{"formula": "hydroxyl-covered monoclinic HfO2(-111) with OH densities of 2.3 nm⁻² (terminal) and 2.3 nm⁻² (bridging)", "case": "intact adsorbed ZnMe2, at a coverage of 0.76/nm²", "xc": "r2SCAN on r2SCAN+rVV10 geometries", "shift of the vacuum level by the adsorbate (relative to the adsorbate-free surface) [eV]": -0.13}